First-principles data

YNi4Si (Cmmm, #65) by DFT (r2SCAN) -> Y root mean square displacement (1D RMSD) at 298 K 0.076 angstrom, Ni root mean square displacement (1D RMSD) at 298 K 0.073 angstrom, Si root mean square displacement (1D RMSD) at 298 K 0.070 angstrom
Zn5SeS4 (I-4m2), electrons by r²SCAN+SOC -> 600 K Seebeck coefficient when doped to 1e+18 carriers per cubic centimeter -368 μV K⁻¹, 600 K Seebeck coefficient when doped to 1e+19 carriers per cubic centimeter -182 μV K⁻¹, 600 K Seebeck coefficient when doped to 1e+20 carriers per cubic centimeter -58 μV K⁻¹
Ba2As6O11 (P1) by DFT (r2SCAN) (remark: signs depend on the cell's orientation) -> piezoelectric stress coefficient e21 0.15 C m⁻², piezoelectric stress coefficient e22 -0.32 C m⁻², piezoelectric stress coefficient e23 -0.28 C m⁻², piezoelectric stress coefficient e24 -0.24 C m⁻², piezoelectric stress coefficient e25 0.00 C m⁻², piezoelectric stress coefficient e26 0.42 C m⁻²
YZn3N3 (P63/mmc, #194) by r²SCAN+SOC (remark: The undoped crystal's own electrons and holes change the coefficient by 10 μV/K or more up to 10¹⁸ per cm³ at 900 K, and the second set's often at heavier doping and lower temperature too. Those values hang on the gap, and on giving electrons and holes the same relaxation time. r2SCAN usually makes a gap too narrow. HSE06 gives these bands a gap of 1.84 eV) -> Sa (undoped, 600 K) -431 μV K⁻¹, Sa (undoped, 900 K) -259 μV K⁻¹, undoped thermopower at 600 K with ∇T along c -801 μV K⁻¹, undoped thermopower at 900 K with ∇T along c -574 μV K⁻¹
Rb2AgNbS4 (Fddd, #70) by r²SCAN and r²SCAN+rVV10 -> static dielectric constant ε0 6.7
Sr3MgSb2O9 (P-3m1, #164), mobile electrons by HSE06+SOC -> 300 K Seebeck coefficient when doped to 1e+18 carriers per cubic centimeter -339 μV K⁻¹, 300 K Seebeck coefficient when doped to 1e+19 carriers per cubic centimeter -156 μV K⁻¹, 300 K Seebeck coefficient when doped to 1e+20 carriers per cubic centimeter -43 μV K⁻¹
ordered Mg0.5Cd0.5Te (P3m1, #156) by r²SCAN+SOC -> Sa (undoped, 900 K) -589 μV K⁻¹, undoped thermopower at 900 K with ∇T along c -734 μV K⁻¹
Cu2CoSiO5 (C2/m, #12) by r²SCAN+U and HSE06 -> max. polar LO freq. 1006 cm-1